Calculated properties

[LDA (VWN)] B1 indium monoselenide: DOS near EF (about ±0.2 eV) = 0.487 states/eV per atom, avg. Fermi velocity vF = 8.739 10⁵ m/s